Formula  Symmetry  Case  Theory  Result
Sc2V2O7  C2/m  (11-1) surface  r²SCAN+U+rVV10  IP 5.35 eV
LaSc3Te6 (lanthanum scandium telluride)  No. 11  (3 0 -1) surface plane  r²SCAN+rVV10  electron affinity Eea calculated with a semilocal XC functional 5.01 eV; ionization energy (IE) calculated with a semilocal XC functional 5.23 eV
Cd2P4SiSn  No. 82  Mn_Si defect  r²SCAN, against HSE06's band edges  donor CTL below the CB minimum 1.44 eV; acceptor level position above Ev 0.79 eV; deepest defect energy level (above the VBM or below the CBM, whichever is closer) 0.79 eV; peak emission energy Eem of the defect 0.99 eV; classical carrier capture barrier ΔEb 1.44 eV
CoNbO4 (cobalt niobium oxide)  No. 109  -  r²SCAN+rVV10  volumetric mass density 5.89 g/cm^3; decomposition energy (negative if stable) 66 meV/atom; energy of cohesion 6.08 eV atom⁻¹